Computed values

Q: What does r2SCAN meta-GGA give for tantalum carbide (Ta$_{4}$C$_{3}$) in R3m, no. 160?
A: The crystal density is 14.67 g/cm³, the energy above the lowest-energy combination of other phases is 59 meV atom⁻¹, the E$_{coh}$ per atom is 8.47 eV/atom and the N(E$_{F}$) is 0.19 per eV per atom.

Q: What does r²SCAN+rVV10 give for Fr4CdP2 in P63/mmc?
A: The crystal density is 5.34 g/cm³ and the energy above the lowest-energy combination of other phases is 61 meV atom⁻¹.

Task: estimate the GGA-PBE result for TiReTc$_{2}$ intermetallic in P4/mmm, no. 123.
Answer: crystal density 12.06 g/cm³, energy above the lowest-energy combination of other phases 19 meV atom⁻¹, E$_{coh}$ per atom 6.98 eV/atom and N(E$_{F}$) 0.64 per eV per atom

Task: estimate the GGA-PBEsol result for LiSc(CN$_{2}$)$_{2}$ in P2/m, no. 10.
Answer: crystal density 2.45 g/cm³

Q: What does r2SCAN meta-GGA give for RbReO$_{2}$Cl$_{4}$ in P1, no. 1?
A: The crystal density is 3.70 g/cm³, the energy above the lowest-energy combination of other phases is 7 meV atom⁻¹ and the E$_{coh}$ per atom is 3.81 eV/atom.

Task: estimate the r2SCAN meta-GGA result for ruthenium tin boride (Ru$_{4}$SnB$_{2}$) in I4/mcm, no. 140.
Answer: crystal density 9.46 g/cm³, E$_{coh}$ per atom 5.87 eV/atom and N(E$_{F}$) 0.751 per eV per atom

Q: What does vdW-DF-cx give for SnSiP in P-3m1, no. 164?
A: The crystal density is 4.48 g/cm³ and the N(E$_{F}$) is 0.24 per eV per atom.

Q: What does r2SCAN meta-GGA give for SrInGa intermetallic in P-6m2, no. 187?
A: The crystal density is 5.16 g/cm³, the energy above the lowest-energy combination of other phases is 70 meV atom⁻¹, the E$_{coh}$ per atom is 2.89 eV/atom and the N(E$_{F}$) is 0.47 per eV per atom.

Task: estimate the r²SCAN+rVV10 result for lithium beryllium oxide (LiBe$_{2}$O$_{2}$) in R-3m, no. 166.
Answer: crystal density 2.36 g/cm³, energy above the lowest-energy combination of other phases 277 meV atom⁻¹, E$_{coh}$ per atom 5.16 eV/atom and N(E$_{F}$) 0.09 per eV per atom

Task: estimate the r²SCAN+rVV10 result for rubidium sodium niobium oxide (RbNa$_{2}$Nb$_{3}$O$_{9}$) in P3c1, no. 158.
Answer: crystal density 4.88 g/cm³, energy above the lowest-energy combination of other phases 25 meV atom⁻¹ and E$_{coh}$ per atom 6.02 eV/atom

Task: estimate the r2SCAN meta-GGA result for Na$_{2}$Nb$_{2}$TeS$_{3}$ in P3m1, no. 156.
Answer: crystal density 4.82 g/cm³, energy above the lowest-energy combination of other phases 46 meV atom⁻¹ and E$_{coh}$ per atom 4.49 eV/atom

Task: estimate the r²SCAN+rVV10 result for YScSCl$_{2}$ in P3m1, no. 156.
Answer: crystal density 3.54 g/cm³, energy above the lowest-energy combination of other phases 12 meV atom⁻¹, E$_{coh}$ per atom 5.18 eV/atom and N(E$_{F}$) 0.38 per eV per atom